[r²SCAN on HSE06 geometries] hexagonal GaN, Vac_{Ga}-Mn_{Ga} complex, charge -3, spin 2, about Cs symmetry, nucleus: Ga with 4 N at 1.85 to 1.99 Å, 3.11 Å from the atom with the most spin, mean of 2 alike (remark: may be spin-contaminated): nuclear quadrupole coupling constant (NQCC) of gallium-69 = -31.7 MHz, atomic spin population (Voronoi partitioning) = 0.009 electrons